Simulation summary

Sn$_{5}$Se$_{4}$ (No. 14)
functional: PBEsol
length of lattice vector a: 7.367 Å
lattice constant b: 5.676 Å
lattice parameter c: 12.13 Å
volumetric mass density: 6.088 g/cm^3
average nearest-neighbor distance: 2.712 Å
angle between the a and c axes of the conventional cell: 102.1 °

Ca5VO6 (C2/m), neutral Ca vacancy (site 2 of 3), 36-atom cell
functional: PBEsol
remark: not the ground state
computed largest gap near E$_{F}$: 2.322 eV
computed energy gap between occupied and unoccupied states: 0.177 eV